First-principles data

Compound  Symmetry  Method  E_f [eV/atom]
YCrFeSi2  P4/nmm  r²SCAN  -0.6